Computed values

| formula | space group | system | functional | remark | result |
|---|---|---|---|---|---|
| ordered Al₀.₆₂₅Ga₀.₃₇₅N | C222, no. 21 | [100] axis strained uniaxially by -1.5% | DFT-PBEsol | - | strain energy per atom 3.116 meV per atom; uniaxial stress (tension positive) -7.609 GPa |
| Ag₅Te₂Se | C2/c, no. 15 | under biaxial strain of +2.4% in the (001) plane, other dimensions fixed | DFT-PBEsol | - | strain energy per atom 7.554 meV per atom; mean biaxial stress (tension positive) 1.955 GPa |
| C₃H₆N₈ | P-1, no. 2 | (001)-plane biaxial strain: +2% | r2SCAN+D3(BJ) | - | strain energy per atom 0.825 meV per atom; mean biaxial stress (tension positive) 0.776 GPa |
| PbGe₃SSe₃ | Cm, no. 8 | -2.25% [010] uniaxial strain, lateral dimensions fixed | DFT-PBEsol | - | strain energy per atom 4.005 meV per atom; uniaxial stress (tension positive) -2.559 GPa |
| AuCu | Pm-3m | -2.4% biaxial strain in the (001) plane | DFT (r2SCAN) | doubtful: the k-mesh, or the interpolation on it, may be too coarse | strain energy per atom -4.666 meV per atom |
| Cd2Hg4S3Se3 | Cm | -2.4% biaxial strain in the (100) plane, other dimensions held | DFT (r2SCAN) | - | strain energy per atom 12.62 meV per atom; mean biaxial stress (tension positive) -3.085 GPa |
| LaAgSeSO8 | P3m1 | -1.2% biaxial strain in the (0001) plane | PET-MAD-S 1.6 (machine-learned potential) | - | strain energy per atom 1.554 meV per atom; mean biaxial stress (tension positive) -1.355 GPa |
| Ba₂SnGeO₆ | P4/mmm, no. 123 | (001)-plane biaxial strain: -1.2% | rigid-ion Morse (force field) | - | strain energy per atom 3.136 meV per atom; mean biaxial stress (tension positive) -3.271 GPa |
| BaCuSb | P63/mmc | +1.5% biaxial strain in the (10-10) plane | DFT-PBEsol | - | strain energy per atom 3.358 meV per atom; mean biaxial stress (tension positive) 1.341 GPa |
| In2AlPAs2 | Pm | -1% uniaxial strain along [001] | MACE-MPA-0 (machine-learned potential) | - | strain energy per atom 0.830 meV per atom; uniaxial stress (tension positive) -1.010 GPa |
| diindium trioxide | C2/m, no. 12 | under biaxial strain of +3% in the (001) plane, other dimensions fixed | DFT (r2SCAN) | - | strain energy per atom 18.23 meV per atom; mean biaxial stress (tension positive) 6.233 GPa |
| Ca₂RuCoSn₄ intermetallic | Amm2, no. 38 | under biaxial strain of +1.5% in the (001) plane, other dimensions fixed | MACE-MPA-0 (machine-learned potential) | - | strain energy per atom 5.196 meV per atom; mean biaxial stress (tension positive) 2.438 GPa |